DFT results

Calculations on MnIr5 (space group P2/m) with r²SCAN yield a cell parameter a of 3.824 Å, a cell parameter along the b axis of 3.824 Å, a lattice parameter c of 6.065 Å, a calculated density of 20.05 g/cm^3, a mean NN distance of 2.703 Å and an average distance between Mn and its 12 nearest neighbours of 2.707 Å.